{"compound": "anatase (TiO2)", "system": "K on Ti's site", "method": "DD-RSH-CAM", "remark": "this charge state isn't settled", "nearest-neighbour distance d_NN of K (neighbour: O), charge -3 [angstrom]": 2.24, "K dopant offset from the lattice site at q = -3 [angstrom]": 0.01}
{"compound": "gaseous W(CO)5(PH3)", "system": "name: pentacarbonyl(phosphine)tungsten", "method": "ωB97M-V//ωB97X-D3(BJ)", "remark": "not checked against measurements; the ion is at best metastable", "AEA [eV]": 0.38, "vertical photodetachment energy of the anion [eV]": 0.49}
{"compound": "perovskite SrTiO₃ supercell of 4 formula units with 1 Ti replaced by In and 1 H added interstitially", "system": "lowest-energy configuration found, zero stress, space group P1, pseudocubic axes with a ≤ b ≤ c", "method": "r2SCAN+rVV10", "remark": "not checked against measurements", "cell parameter a [angstrom]": 3.872, "b [angstrom]": 3.948, "cell length c [angstrom]": 4.096, "V_f.u. [Å^3]": 62.62, "avg. ∠M–X–M (X = anion linking MX₆ octahedra) [°]": 166.0, "maximum absolute deviation of the lattice angles α, β, γ from 90° [°]": 0.3}
{"compound": "β-Si₃N₄(0001) (6.0 NH₂/nm², 6.0 NH/nm²)", "system": "C atom (bonded to H and 2 C) of intact adsorbed hexafluoroacetylacetone (enol), adsorbate coverage of 0.67 per nm²", "method": "HSE06 ΔSCF on r2SCAN+rVV10 geometries", "remark": "not checked against measurements; at best metastable, as a reacted form is lower", "ΔBE(C 1s) vs. C bonded to H and 2 C in Hhfac(g) [eV]": -4.09}